First-principles data

(001)-oriented monoclinic HfO2 on amorphous SiO2, Si atom (bonded to 4 O at 1.59 to 1.74 Å; 0.0 Å from the defect's centre; 0.6 Å into the amorphous SiO2 from the interface) at a regular Si atom (as a self-trapping site) (charge +2; 0.6 Å into the amorphous SiO2 from the interface) in a stack by PBEsol ΔSCF on HSE06 geometries (remark: atoms' shifts narrowly missed their lab check; one small model of the interface; the frozen core made Si's shifts 12% too large in test molecules) → ΔEB(Si 2p) referenced to the average line position inside the a-SiO2 layer without the defect 0.70 eV, initial-state contribution to the Si 2p core-level shift relative to the mean line position inside defect-free amorphous SiO2 1.31 eV, Si 2p binding energy shift arising from final-state effects, relative to the average line inside the amorphous SiO2 in the absence of the defect -0.61 eV
SiO2/Si(110) stack, Si atom (bonded to 1 H at 1.49 Å and 3 Si at 2.35 to 2.38 Å; 4.2 Å from the defect's centre; 0.9 Å into the Si from the interface) at interstitial H (charge +1; 0.1 Å into the amorphous SiO2 from the interface) in a stack by HSE06 ΔSCF (remark: atoms' shifts narrowly missed their lab check; one small model of the interface; atoms move off their sites; the frozen core made Si's shifts 12% too large in test molecules) → Si 2p CLS vs. the average BE inside defect-free Si 0.46 eV
SiO2/4H-SiC (polar faces), Si atom (bonded to 3 C at 1.94 to 1.96 Å and 1 Si at 2.59 Å; 1.6 Å from the defect's centre; 0.5 Å into the 4H-SiC from the interface at the Si face (0001) of 4H-SiC) at an O vacancy with added F (charge -1; 0.8 Å into the amorphous SiO2 from the interface at the Si face (0001) of 4H-SiC) in a stack by HSE06 ΔSCF (remark: atoms' shifts narrowly missed their lab check; one small model of the interface; the passivant doesn't stay bonded at the defect; the frozen core made Si's shifts 12% too large in test molecules) → ΔEB(Si 2p) relative to the same atom in the defect-free system -0.95 eV